With r2SCAN+rVV10//rev-vdW-DF2, we obtain for an adlayer of dmbd on Ru(10-15) (1.35 nm² cell, dmbd: 2,3-dimethylbutadiene) (remark: not checked against measurements) an average chemisorption or physisorption energy per adsorbate at 0.7 per nm², negative if bound of -3.59 eV, an average chemisorption or physisorption energy per adsorbate at 1.5 per nm², negative if bound of -3.44 eV, an average chemisorption or physisorption energy per adsorbate at 2.2 per nm², negative if bound of -2.96 eV and an average chemisorption or physisorption energy per adsorbate at 3.0 per nm², negative if bound of -2.66 eV.

With RPBE//rev-vdW-DF2, we obtain for CH3-covered Mo(321) (surface cell area 1.11 nm²) an average chemisorption or physisorption energy per adsorbate at 0.9 per nm², negative if bound of -2.34 eV, an average chemisorption or physisorption energy per adsorbate at 3.6 per nm², negative if bound of -2.19 eV, an average chemisorption or physisorption energy per adsorbate at 5.4 per nm², negative if bound of -2.04 eV, an average chemisorption or physisorption energy per adsorbate at 7.2 per nm², negative if bound of -1.96 eV, an average chemisorption or physisorption energy per adsorbate at 9.0 per nm², negative if bound of -1.76 eV and an average chemisorption or physisorption energy per adsorbate at 9.9 per nm², negative if bound of -1.60 eV.

Calculations on CO-covered Ir(111) (surface cell area 1.03 nm²) with r2SCAN+rVV10//rev-vdW-DF2 yield an average chemisorption or physisorption energy per adsorbate at 13.6 per nm², negative if bound of -1.89 eV and an average chemisorption or physisorption energy per adsorbate at 15.5 per nm², negative if bound of -1.76 eV.